First-principles data

Fm-3m Li2O(111) on R-3m Ba3V2O8(01-15), fit 2 by r²SCAN+rVV10 with HSE06 band edges -> valence band offset of Li2O with respect to Ba3V2O8 1.89 eV, conduction band offset of Li2O with respect to Ba3V2O8 3.21 eV
AcOCl (001) [P4/nmm]/BaO (100) [Fm-3m] heterostructure by r²SCAN+rVV10 with HSE06 band edges -> valence band offset of AcOCl with respect to BaO -3.36 eV, conduction band offset of AcOCl with respect to BaO -0.892 eV
CaZrO3 (001) [Pnma]/SrZrO3 (110) [Pm-3m] heterostructure by r²SCAN+rVV10 with HSE06 band edges -> valence band offset of CaZrO3 with respect to SrZrO3 -0.226 eV, conduction band offset of CaZrO3 with respect to SrZrO3 0.558 eV
LaOBr (001) [P4/nmm]/GaAs (100) [F-43m] heterostructure, lattice match 2 by r²SCAN+rVV10 with HSE06 band edges -> valence band offset of LaOBr with respect to GaAs -2.90 eV, conduction band offset of LaOBr with respect to GaAs 0.819 eV
ZrO2 (110) [Fm-3m]/AlSb (110) [F-43m] heterostructure by r²SCAN+rVV10 with HSE06 band edges -> valence band offset of ZrO2 with respect to AlSb -4.06 eV, conduction band offset of ZrO2 with respect to AlSb -0.614 eV
InSb (111)A [F-43m]/CaMg2N2 (0001) [P-3m1] heterostructure by r²SCAN+rVV10 with HSE06 band edges -> valence band offset of InSb with respect to CaMg2N2 0.877 eV, conduction band offset of InSb with respect to CaMg2N2 -2.34 eV
CuGaSe2 (110) [I-42d]/Si3Ge (112) [P-4m2] [diamond structure (110)] heterostructure by r²SCAN+rVV10 with HSE06 band edges -> valence band offset of CuGaSe2 with respect to Si3Ge -0.570 eV, conduction band offset of CuGaSe2 with respect to Si3Ge -0.0312 eV
Ba2ZnAs2 (010) [Ibam]/InGaO3 (10-12) [P63/mmc] heterostructure by r²SCAN+rVV10 with HSE06 band edges -> valence band offset of Ba2ZnAs2 with respect to InGaO3 3.40 eV, conduction band offset of Ba2ZnAs2 with respect to InGaO3 1.22 eV
P21/c SrNb2O6(011) on R-3m Bi2Te2S(0001) by r²SCAN+rVV10 with HSE06 band edges -> valence band offset of SrNb2O6 with respect to Bi2Te2S -1.37 eV, conduction band offset of SrNb2O6 with respect to Bi2Te2S 2.90 eV
InTaO4 (010) [P2/c]/NiTiO3 (10-11) [R-3] heterostructure by r²SCAN+rVV10 with HSE06 band edges -> valence band offset of InTaO4 with respect to NiTiO3 -0.670 eV, conduction band offset of InTaO4 with respect to NiTiO3 0.523 eV
SiGe (110) [F-43m]/KNdTe2 (10-14) [R-3m] heterostructure by r²SCAN+rVV10 with HSE06 band edges (remark: 4f levels left out) -> valence band offset of SiGe with respect to KNdTe2 0.422 eV, conduction band offset of SiGe with respect to KNdTe2 -0.159 eV
SrNb2O6 (011) [P21/c]/ZnS (10-10) [P63mc] [4H polytype] heterostructure by r²SCAN+rVV10 with HSE06 band edges -> valence band offset of SrNb2O6 with respect to ZnS -1.52 eV, conduction band offset of SrNb2O6 with respect to ZnS -0.451 eV